transition-state theory on PBEsol with r2SCAN+rVV10's prefactor gives a single Zn adatom on 1 ML pseudomorphic Zn/Cu(111) (remark: not checked against measurements; the added element's arrangement is assumed; only a scale, as the barrier is under 3 kT) a Γ_hop per path in the easiest direction at 25 °C of 4.7e+11 s⁻¹, a Γ_hop per path in the easiest direction at 100 °C of 5.7e+11 s⁻¹, a Γ_hop per path in the easiest direction at 250 °C of 7.1e+11 s⁻¹ and a Γ_hop per path in the easiest direction at 400 °C of 7.9e+11 s⁻¹.
transition-state theory on PBEsol with r2SCAN+rVV10's prefactor gives one Ir atom adsorbed on two epitaxial Ir monolayers constrained to the in-plane lattice of their Ru(0001) substrate (remark: not checked against measurements; the added element's arrangement is assumed) a Γ_hop per path in the easiest direction at 25 °C of 48000 s⁻¹, a Γ_hop per path in the easiest direction at 100 °C of 1.7e+06 s⁻¹, a Γ_hop per path in the easiest direction at 250 °C of 9.9e+07 s⁻¹ and a Γ_hop per path in the easiest direction at 400 °C of 9.5e+08 s⁻¹.
transition-state theory on PBEsol with r2SCAN+rVV10's prefactor predicts that an adsorbed Ir monomer on compressively strained W(110) (1.5%, biaxial) (remark: not checked against measurements) has a Γ_hop per path in the easiest direction at 25 °C of 0.00020 s⁻¹, a Γ_hop per path in the easiest direction at 100 °C of 0.29 s⁻¹, a Γ_hop per path in the easiest direction at 250 °C of 1200 s⁻¹ and a Γ_hop per path in the easiest direction at 400 °C of 120000 s⁻¹.